Computed values

According to PBEsol, a (001) slab of Pt-Al compound Pt2Al9 (P21/c, monoclinic) (slab thickness = 4.4 Å) has a surface energy of 1.5 J/m².

At the LDA level, a zinc-blende GaN(110) slab (F-43m, cubic) (slab thickness = 11.3 Å) (remark: doubtful: it includes the strain energy of another functional's geometry) shows a surface energy of 2.1 J/m².

According to WC, the (110) surface of L10 AuCu (P4/mmm) (6.1 Å film) (remark: doubtful: it includes the strain energy of another functional's geometry) has a surface energy of 1.4 J/m².

According to r²SCAN, the (001) surface of AgCu2Sn (Cmcm) (11.0 Å film) has a surface energy of 0.9 J/m².

According to PET-OMat-S (machine-learned potential), a beta-PbLi(110) slab (Pm-3m, cubic) (slab thickness = 12.6 Å) has a surface energy of 0.4 J/m².

At the rSCAN level, a (11-20) slab of sodium bismuth fluoride (NaBiF4) (R-3m, rhombohedral) (slab thickness = 6.0 Å) (remark: doubtful: it includes the strain energy of another functional's geometry) shows a surface energy of 0.4 J/m².

At the EAM (force field) level, the (101) surface of Zr2Ni (I4/mcm) (6.0 Å film) shows a surface energy of 1.9 J/m².

According to MACE-MPA-0 (machine-learned potential), a (110) slab of cobalt nickel silicide (CoNiSi) (F-43m, cubic) (slab thickness = 7.6 Å) has a surface energy of 1.4 J/m².

According to MACE-MPA-0 (machine-learned potential), a (11-20) slab of indium gallium antimonide (InGaSb2) (P3m1, trigonal) (slab thickness = 4.4 Å) has a surface energy of 0.3 J/m².

According to rev-vdW-DF2, the (11-20) surface of NaYF4 (R-3m) (7.9 Å film) (remark: doubtful: it includes the strain energy of another functional's geometry) has a surface energy of 0.6 J/m².

According to LDA (VWN), a Ru(10-10) slab (slab thickness = 9.3 Å) (remark: doubtful: it includes the strain energy of another functional's geometry) has a surface energy of 3.6 J/m².

According to PBEsol, a Ti2CSi(100) slab (Pmn21, orthorhombic) (slab thickness = 7.5 Å) (remark: doubtful: it includes the strain energy of another functional's geometry) has a surface energy of 2.4 J/m².

At the PET-MAD-S 1.6 (machine-learned potential) level, the (010) surface of K2PbSiTe4 (C2/m) (4.2 Å film) shows a surface energy of 0.0 J/m².

At the PBE+D3 level, the (010) surface of orthorhombic CsPbBr3 (Pnma) (9.1 Å film) (remark: doubtful: it includes the strain energy of another functional's geometry) shows a surface energy of 0.3 J/m².

At the PBEsol level, the (110) surface of zinc-blende CdTe (F-43m) (9.3 Å film) shows a surface energy of 0.3 J/m².

According to PBE, a (001) slab of tungsten molybdenum silicide (W2MoSi6) (C222, orthorhombic) (slab thickness = 19.8 Å) (remark: doubtful: it includes the strain energy of another functional's geometry) has a surface energy of 2.0 J/m².